mTASK predicts that CrIr$_{6}$Sc (space group No. 123) has a DOS within ~0.2 eV of E$_{F}$ of 0.559 states/eV per atom. PBEsol predicts that CoPd4Ni2Cu (space group P4mm) (+1% biaxial strain in the (001) plane) has an out-of-plane strain ε$_{⊥}$ for the (001) orientation of -1.433 %. r²SCAN gives Al1 Bi3 Ni12 (space group P4/mmm) a volume of 12.9 Å³/atom. HSE06 gives HgMg4SSe4 (space group R3m) a mass density of 4.099 g/cm3, a mean NN distance of 2.548 angstrom, a lattice parameter along the a axis of 4.202 angstrom, a c of 51.33 angstrom and a mean distance between the magnesium site and the 4 closest atoms of 2.555 angstrom. r²SCAN predicts that PPt$_{5}$Ti (space group No. 123) has a lattice parameter along the a axis of 3.936 angstrom, a c of 6.881 angstrom, a mass density of 16.42 g/cm3, a mean NN distance of 2.547 angstrom, a shortest Ti–neighbor distance in the first coordination shell of 2.783 angstrom and a d$_{max}$ from Ti to its first coordination shell of 2.789 angstrom. r²SCAN predicts that MnFeCo3Ni2Pd (space group P-1) has a DOS within ~0.4 eV of E$_{F}$ of 0.657 states/eV per atom, a spin polarization near the Fermi level of -56.68 % and a largest atomic spin magnetic moment of 3.662 Bohr magnetons. SCAN predicts that ordered HgSe$_{0.8}$Te$_{0.2}$ (space group No. 71) (remark: doubtful: it includes the strain energy of another functional's geometry) has a formation energy per atom of -0.04 eV/atom. PET-OMat-S (machine-learned potential) gives PbAs (space group C2/m) (remark: doubtful: it includes the strain energy of another functional's geometry) a formation energy per atom of 0.05 eV/atom. PBEsol gives a sheet of InSe (+1.6% uniaxial strain along a shortest lattice vector) (remark: doubtful) a harmonic average of the effective mass of holes over crystal directions of 4.348 mₑ. HISS gives CrS$_{2}$Sn (space group No. 166) (spins up-up-down) a net magnetic moment μ of 0.25 Bohr magnetons per atom. HSE06 gives H$_{2}$LaO$_{4}$Yb (space group No. 6) (remark: 4f levels left out) a theoretical bandgap energy of 5.41 eV. PET-OMat-S (machine-learned potential) gives Hg$_{6}$Mg$_{2}$S$_{5}$Se$_{3}$ (space group No. 156) (remark: without LO-TO splitting) a highest-frequency Γ mode without LO–TO splitting of 345 cm⁻¹.